First-principles data

PBE0-D3(BJ) on r2SCAN+rVV10 geometries predicts that one CH4 molecule in hydrogenated amorphous carbon (a-C:H) with 36% H (modelled as C96H54) (at one cell's bottleneck, centred 1.65 Å from the nearest atom of the undisturbed glass, closest contact H to H 1.74 Å) (remark: not checked against measurements; the glass is a bond-switching model) has a permeation barrier (highest point on the lowest-barrier path through the glass, relative to the free gas) of 1.99 eV and an activation energy for diffusion, from the most stable site to the top of the easiest path through the glass of 2.41 eV.

r2SCAN on r2SCAN+rVV10 geometries gives one HCl molecule in SiO2 (amorphous) (remark: not checked against measurements; a learned potential made the glass) an activation energy for permeation, from the gas phase to the top of the easiest path through the glass (median of 5 cells) of 1.48 eV and a migration barrier from the lowest-energy site to the highest saddle point on the most favorable path through the glass, median across 5 simulation cells of 1.70 eV.

PBE0-D3(BJ) on r2SCAN+rVV10 geometries predicts that one He atom in amorphous SiCN:H with a hydrogen content of 21 at.% (simulation cell Si46N32C26H28) (at the bottleneck of one simulation cell, in a ring of 10 Si, 6 C and 4 N atoms, centered 1.73 Å from the nearest atom of the unperturbed glass, shortest contact He–H 1.93 Å) (remark: not checked against measurements; the glass is a bond-switching model) has a permeation barrier (highest point on the lowest-barrier path through the glass, relative to the free gas) of 0.17 eV and an activation energy for diffusion, from the most stable site to the top of the easiest path through the glass of 0.20 eV.

rev-vdW-DF2 on r2SCAN+rVV10 geometries gives one Ar atom in phosphorus-doped oxide (PSG) with 1 P per 8 Si (Si32P4O74 cell) (passing through a ring of 9 Si and 9 O at one periodic cell's bottleneck, centred 1.56 Å from the nearest atom of the undisturbed structure, closest contact 2.63 Å between Ar of the gas and O of the glass) (remark: not checked against measurements; the glass is a bond-switching model) a permeation barrier (highest point on the lowest-barrier path through the glass, relative to the free gas) of 1.62 eV and an activation energy for diffusion, from the most stable site to the top of the easiest path through the glass of 1.89 eV.

r2SCAN on r2SCAN+rVV10 geometries predicts that one HF molecule in amorphous Si28B6P4O75 (BPSG, 3 B : 2 P : 14 Si) (in the ring of 6 Si, 1 B and 7 O forming one cell's limiting constriction, whose centre lies 1.99 Å from the nearest atom of the undistorted network, shortest contact 1.60 Å for H···O) (remark: not checked against measurements; the glass is a bond-switching model; for the intact gas, which may also react with the glass) has a permeation barrier (highest point on the lowest-barrier path through the glass, relative to the free gas) of 0.39 eV and an activation energy for diffusion, from the most stable site to the top of the easiest path through the glass of 0.79 eV.

PBE0-D3(BJ) on r2SCAN+rVV10 geometries gives one He atom in organosilicate glass (SiCOH) with one methyl group to each Si (modelled as Si22C22O33H66) (at one cell's bottleneck, centred 1.64 Å from the nearest atom of the undisturbed glass, closest contact He to H 2.29 Å) (remark: not checked against measurements; the glass is a bond-switching model; the top is approximate, as no saddle converged) a permeation barrier (highest point on the lowest-barrier path through the glass, relative to the free gas) of 0.07 eV and an activation energy for diffusion, from the most stable site to the top of the easiest path through the glass of 0.12 eV.

r2SCAN+rVV10 predicts that one Ne atom in Si4O5N2 (amorphous) (in the ring of 6 Si, 1 N and 5 O forming one cell's limiting constriction, whose centre lies 2.07 Å from the nearest atom of the undistorted network, shortest contact 2.35 Å for Ne···O) (remark: not checked against measurements; a learned potential made the glass) has a permeation barrier (highest point on the lowest-barrier path through the glass, relative to the free gas) of 0.65 eV, an activation energy for diffusion, from the most stable site to the top of the easiest path through the glass of 0.81 eV and a ZPE correction to the permeation barrier of 0.03 eV.

PBE0-D3(BJ) on r2SCAN+rVV10 geometries predicts that one NH3 molecule in porous organosilicate glass (SiCOH) with a CH3:Si ratio of 2:3 (Si27C18O45H54 model) (remark: not checked against measurements; the glass is a bond-switching model; in some cells what the saddle joins is unconfirmed, or one of the path's saddles is unconfirmed, so the barrier may be too low, or a lower path may be missing, or the top is approximate, as no saddle converged) has an activation energy for permeation, from the gas phase to the top of the easiest path through the glass (median of 5 cells) of -0.23 eV and a migration barrier from the lowest-energy site to the highest saddle point on the most favorable path through the glass, median across 5 simulation cells of 0.17 eV.

PBE0-D3(BJ) on r2SCAN+rVV10 geometries gives one Xe atom in amorphous SiO2 (OH/Si = 1/6, modeled as Si36O75H6) (at one supercell's bottleneck, with a closest Xe–H contact of 2.69 Å and its centre 1.1 Å from the nearest atom of the empty host) (remark: not checked against measurements; the glass is a bond-switching model) a permeation barrier (highest point on the lowest-barrier path through the glass, relative to the free gas) of 1.37 eV and an activation energy for diffusion, from the most stable site to the top of the easiest path through the glass of 1.46 eV.

r2SCAN on r2SCAN+rVV10 geometries gives one Kr atom in amorphous sp²-BN (in a ring of 6 B and 6 N atoms at the bottleneck of a single cell, with a closest contact of 2.45 Å (Kr–B), centered 1.77 Å from the nearest atom in the unperturbed amorphous structure) (remark: not checked against measurements; the glass is a bond-switching model) a permeation barrier (highest point on the lowest-barrier path through the glass, relative to the free gas) of 6.31 eV and an activation energy for diffusion, from the most stable site to the top of the easiest path through the glass of 6.40 eV.

r2SCAN on r2SCAN+rVV10 geometries predicts that one H2O molecule in hydrogenated amorphous silicon carbide (SiC:H) with 42% H (modelled as Si40C44H60) (at one cell's bottleneck, in a ring of 9 Si and 9 C atoms, centred 1.56 Å from the nearest atom of the undisturbed glass, closest contact H to H 1.46 Å) (remark: not checked against measurements; the glass is a bond-switching model; a lower path may be missing) has a permeation barrier (highest point on the lowest-barrier path through the glass, relative to the free gas) of 1.26 eV and an activation energy for diffusion, from the most stable site to the top of the easiest path through the glass of 1.55 eV.

r2SCAN+rVV10 predicts that one H2 molecule in Al2O3 (amorphous) (passing through a ring of 5 Al and 5 O at one periodic cell's bottleneck, centred 1.83 Å from the nearest atom of the undisturbed structure, closest contact 1.95 Å between H of the gas and O of the glass) (remark: not checked against measurements; a learned potential made the glass) has a permeation barrier (highest point on the lowest-barrier path through the glass, relative to the free gas) of 1.91 eV, an activation energy for diffusion, from the most stable site to the top of the easiest path through the glass of 1.74 eV and a ZPE correction to the permeation barrier of 0.22 eV.

r2SCAN+rVV10 predicts that one HF molecule in organosilicate glass (SiCOH) with one methyl group to three Si (modelled as Si30C10O55H30) (at one cell's bottleneck, in a ring of 10 Si and 10 O atoms, centred 2.62 Å from the nearest atom of the undisturbed glass, closest contact H to H 2.14 Å) (remark: not checked against measurements; the glass is a bond-switching model) has a permeation barrier (highest point on the lowest-barrier path through the glass, relative to the free gas) of -0.25 eV, an activation energy for diffusion, from the most stable site to the top of the easiest path through the glass of 0.32 eV and a ZPE correction to the permeation barrier of 0.04 eV.

rev-vdW-DF2 on r2SCAN+rVV10 geometries gives one H2O molecule in amorphous SiBCN with 8% H (modelled as Si28B24N54C8H10) (remark: not checked against measurements; the glass is a bond-switching model; for the intact gas, which may also react with the glass; may be too low, as a cell with no path isn't counted; in some cells what the saddle joins is unconfirmed, or the barrier is only a lower bound for its path, or a lower path may be missing, or the gas only turns or shifts at the saddle) an activation energy for permeation, from the gas phase to the top of the easiest path through the glass (median of 4 cells) of 0.39 eV and a migration barrier from the lowest-energy site to the highest saddle point on the most favorable path through the glass, median across 4 simulation cells of 1.47 eV.

r2SCAN on r2SCAN+rVV10 geometries predicts that one He atom in FSG (SiOF) with 7 at.% F (modeled as Si36F8O68) (passing through a ring of 12 Si and 12 O at one periodic cell's bottleneck, centred 2.53 Å from the nearest atom of the undisturbed structure, closest contact 2.60 Å between He of the gas and O of the glass) (remark: not checked against measurements; the glass is a bond-switching model) has a permeation barrier (highest point on the lowest-barrier path through the glass, relative to the free gas) of 0.07 eV and an activation energy for diffusion, from the most stable site to the top of the easiest path through the glass of 0.07 eV.

r2SCAN on r2SCAN+rVV10 geometries predicts that one Ar atom in TiO2 (amorphous) (at one supercell's bottleneck, with a closest Ar–O contact of 2.49 Å and its centre 1.37 Å from the nearest atom of the empty host) (remark: not checked against measurements; a learned potential made the glass; bonds of the glass change; what the saddle joins is unconfirmed; the barrier is only a lower bound for its path; a lower path may be missing; the top is approximate, as no saddle converged) has a permeation barrier (highest point on the lowest-barrier path through the glass, relative to the free gas) of 4.34 eV and an activation energy for diffusion, from the most stable site to the top of the easiest path through the glass of 2.82 eV.

PBE0-D3(BJ) on r2SCAN+rVV10 geometries predicts that one He atom in Al2SiO5 (amorphous) (in the ring of 3 Al, 3 Si and 6 O forming one cell's limiting constriction, whose centre lies 1.71 Å from the nearest atom of the undistorted network, shortest contact 2.24 Å for He···O) (remark: not checked against measurements; a learned potential made the glass) has a permeation barrier (highest point on the lowest-barrier path through the glass, relative to the free gas) of 0.69 eV and an activation energy for diffusion, from the most stable site to the top of the easiest path through the glass of 0.67 eV.

r2SCAN on r2SCAN+rVV10 geometries gives one H2 molecule in Ta2O5 (amorphous) (passing through a ring of 5 Ta and 5 O at one periodic cell's bottleneck, centred 1.83 Å from the nearest atom of the undisturbed structure, closest contact 2.14 Å between H of the gas and O of the glass) (remark: not checked against measurements; a learned potential made the glass) a permeation barrier (highest point on the lowest-barrier path through the glass, relative to the free gas) of 0.40 eV and an activation energy for diffusion, from the most stable site to the top of the easiest path through the glass of 0.42 eV.

r2SCAN on r2SCAN+rVV10 geometries predicts that one Ar atom in H-containing amorphous SiOCN (11 at.% H, simulated as Si40O40N18C10H14) (remark: not checked against measurements; the glass is a bond-switching model) has an activation energy for permeation, from the gas phase to the top of the easiest path through the glass (median of 5 cells) of 1.26 eV and a migration barrier from the lowest-energy site to the highest saddle point on the most favorable path through the glass, median across 5 simulation cells of 1.35 eV.

rev-vdW-DF2 on r2SCAN+rVV10 geometries gives one Ar atom in Si3N4 (amorphous) (in a ring of 6 Si and 6 N atoms at the bottleneck of a single cell, with a closest contact of 2.13 Å (Ar–Si), centered 1.08 Å from the nearest atom in the unperturbed amorphous structure) (remark: not checked against measurements; a learned potential made the glass; bonds of the glass change) a permeation barrier (highest point on the lowest-barrier path through the glass, relative to the free gas) of 6.99 eV and an activation energy for diffusion, from the most stable site to the top of the easiest path through the glass of 5.98 eV.

r2SCAN on r2SCAN+rVV10 geometries gives one NH3 molecule in bridged organosilica glass (SiCOH) with 25% CH2 and 75% O bridges (simulated as Si32C16O48H32) (in the ring of 9 Si, 3 C and 6 O forming one cell's limiting constriction, whose centre lies 2.07 Å from the nearest atom of the undistorted network, shortest contact 1.94 Å for H···O) (remark: not checked against measurements; the glass is a bond-switching model) a permeation barrier (highest point on the lowest-barrier path through the glass, relative to the free gas) of 0.51 eV and an activation energy for diffusion, from the most stable site to the top of the easiest path through the glass of 0.80 eV.

r2SCAN+rVV10 gives one NO molecule in hydrogenated amorphous silicon carbonitride (SiCN:H) with 39% H (modelled as Si36N22C28H54) (at one cell's bottleneck, in a ring of 13 Si, 10 C and 3 N atoms, centred 1.89 Å from the nearest atom of the undisturbed glass, closest contact N to H 2.14 Å) (remark: not checked against measurements; the glass is a bond-switching model; the search can miss sites where the gas takes an electron or reacts) a permeation barrier (highest point on the lowest-barrier path through the glass, relative to the free gas) of 0.26 eV, an activation energy for diffusion, from the most stable site to the top of the easiest path through the glass of 0.62 eV and a ZPE correction to the permeation barrier of 0.04 eV.

r2SCAN on r2SCAN+rVV10 geometries predicts that one Xe atom in silicon oxycarbide (amorphous, 9 at% C, 0 at% H, model formula Si42C10O64) (in the ring of 10 Si, 1 C and 9 O forming one cell's limiting constriction, whose centre lies 2 Å from the nearest atom of the undistorted network, shortest contact 2.75 Å for Xe···O) (remark: not checked against measurements; the glass is a bond-switching model) has a permeation barrier (highest point on the lowest-barrier path through the glass, relative to the free gas) of 2.42 eV and an activation energy for diffusion, from the most stable site to the top of the easiest path through the glass of 2.49 eV.

PBE0-D3(BJ) on r2SCAN+rVV10 geometries gives one He atom in HfAl2O5 (amorphous) (remark: not checked against measurements; a learned potential made the glass) an activation energy for permeation, from the gas phase to the top of the easiest path through the glass (median of 5 cells) of 1.57 eV and a migration barrier from the lowest-energy site to the highest saddle point on the most favorable path through the glass, median across 5 simulation cells of 1.29 eV.